When polar orthorhombic (Pca21) ZrO2 with Si on 3.12% of the cation sites and Ce on 3.12% of the cation sites (stress-free, one quasi-random Zr30SiCeO64 cell) is calculated with r2SCAN+rVV10, the effective coordination number of Si is 5.3, the mean bond length around Si is 1.822 Å, the effective coordination number of Zr is 6.6, the mean bond length around Zr is 2.140 Å, the effective coordination number of Ce is 6.7 and the mean bond length around Ce is 2.259 Å.